Simulation summary

Within rev-vdW-DF2, an adsorbed copper cluster of 6 atoms on clean GaN(10-10) (minimum-energy configuration found, non-reacted with the surface) (remark: the same calculation in r2SCAN+rVV10 missed its lab check) is found to have a per-atom dissociation energy of the supported cluster into isolated adatoms of 0.70 eV, an energy cost of splitting off one atom as an isolated adatom of 0.99 eV, an energy per atom above the bulk-metal reference of 0.70 eV, a cluster binding energy per atom with respect to atoms in vacuum (> 0 if bound) of 2.89 eV, an energy cost of dividing into two surface-bound clusters with 4 and 2 atoms of 1.17 eV and an energy cost of dividing into two surface-bound clusters with 3 and 3 atoms of 1.04 eV.

Within PBEsol, W_3 on TiN(111) with the next N plane completely substituted by F (minimum-energy configuration found, non-reacted with the surface) (remark: the same calculation in r2SCAN+rVV10 missed its lab check; rests on an intact structure that is metastable against reacting with the surface; an idealized termination) is found to have a per-atom dissociation energy of the supported cluster into isolated adatoms of 3.85 eV, an energy cost of splitting off one atom as an isolated adatom of 6.08 eV, an energy per atom above the bulk-metal reference of 5.22 eV and a cluster binding energy per atom with respect to atoms in vacuum (> 0 if bound) of 3.93 eV.